DFT results

triclinic Zn$_7$Pt$_4$Ca$_3$ (#2), cadmium substitutional on zinc (Cd$_{Zn}$) (next to 3 Pt and 5 Zn), substitution level 1/14 by PBEsol → substitution energy 0.3 eV
tetragonal InPd$_6$Sb (#123), neutral indium antisite on the antimony site (In$_{Sb}$), 32-atom cell, chemical potentials of the pure elements by PBEsol → defect formation energy 0.1 eV
Ca2Al2O5 (Ima2), As substituting for O (site 1 of 3), 5% As by r²SCAN → net spin moment of the cell 1 μB, largest spin moment on one atom 0.407 μB
NbTa$_6$, (100)-oriented film, film thickness ~10 Å, {210}-oriented with respect to the parent cubic axes, V in place of the outermost Ta by HSE06 → density of states within about 0.2 eV of the Fermi level 0.921 states/eV per atom
LaSF (P4/nmm), Br substituting for F, 12.5% Br by HSE06 → lattice constant a 4.079 Å, lattice constant c 7.215 Å, mean distance from the doped site to its 12 nearest neighbours 3.047 Å, change in volume per atom 5.330 %
Sn2ZnO3 (Pmn21) by HLE16 → mean electron mass 0.65 m_e
monoclinic Sc$_5$Y$_3$N$_8$ (#8), carbon substitutional on nitrogen (C$_{N}$) (site 4 of 8), substitution level 1/16 by PBEsol → density of states within about 0.4 eV of the Fermi level 0.181 states/eV per atom
In2Ga2NSb3 (C2), S substituting for N, 1 in 4 by r²SCAN → lattice constant a 13.06 Å, lattice constant b 6.075 Å, lattice constant c 6.060 Å, mean distance from the doped site to its 2 nearest neighbours 2.425 Å, change in volume per atom 3.888 %
tetragonal ZnCd$_2$SeTe$_2$ (#119), (100) face, 8.8 Å thin film by HSE06 → electron affinity 3.7 eV
LiHoSe2 (R-3m) by PBEsol+SOC → net moment 1.0 μB/atom
RhTeS2 (R-3m), (11-20) surface, 5.3 Å film by GAM → work function 4.9 eV
SrAgCrSe3 (P21/m) by PET-OMat-S (machine-learned potential) → shear modulus (Hill average) 22.50 GPa, Young's modulus (Hill average) 58.47 GPa, Poisson's ratio (Hill average) 0.300
rhombohedral ZnCu (#166), +1.5% biaxial strain in the (111) plane by PBEsol → density of states within about 0.4 eV of the Fermi level 0.254 states/eV per atom
tetragonal Ag$_3$Pt (#139) by HSE06 → density of states within about 0.2 eV of the Fermi level 0.224 states/eV per atom, mean Fermi velocity 12.01 10⁵ m/s
rhombohedral CaBaSbBr (#166), neutral bromine vacancy (V$_{Br}$), periodic cell with 32 atoms by PBEsol → calculated widest gap near the Fermi level 1.679 eV, calculated gap between filled and empty levels 0.000 eV
monoclinic LaBS$_3$ (#11), (100) face, 5.0 Å thin film by r²SCAN → electron affinity 3.6 eV
orthorhombic Al$_{12}$CoMn (#38), neutral aluminum vacancy (V$_{Al}$) (next to 10 Al and 1 Mn), 42-atom cell, chemical potentials of the pure elements by r2SCAN+rVV10 → defect formation energy 0.5 eV
hexagonal GaPtU (#189) by MACE-MPA-0 (machine-learned potential) → shear modulus (Hill average) 44.88 GPa, Young's modulus (Hill average) 121.2 GPa, elastic constant C11 176.1 GPa, elastic constant C12 87.60 GPa, elastic constant C13 127.9 GPa, elastic constant C33 203.0 GPa
In5Al2Sb7 (Imm2), As substituting for Sb (site 3 of 4), 1 in 14 by HSE06 (remark: doubtful: it includes the strain energy of another functional's geometry) → substitution energy -0.2 eV
orthorhombic PtZrSi$_2$ (#63), (001) face, 3.9 Å thin film by r²SCAN → density of states within about 0.2 eV of the Fermi level 0.503 states/eV per atom
Pt2GeSi2 (P21/m), (010) surface, 5.4 Å film by HSEsol+SOC → work function 4.7 eV
hexagonal ZnCo$_3$ (#187), (11-20) face, 5.0 Å thin film by r²SCAN → density of states within about 0.2 eV of the Fermi level 0.674 states/eV per atom, largest spin moment on one atom 2.086 μB
tetragonal Pd$_2$NpGe$_2$ (#139), (100) face, 4.1 Å thin film by HSE06 → calculated band gap 0.0 eV
tetragonal ZnAg$_2$GeTe$_4$ (#121), neutral zinc vacancy (V$_{Zn}$), 32-atom cell, chemical potentials of the pure elements by HSE06 (remark: doubtful: it includes the strain energy of another functional's geometry) → defect formation energy 2.3 eV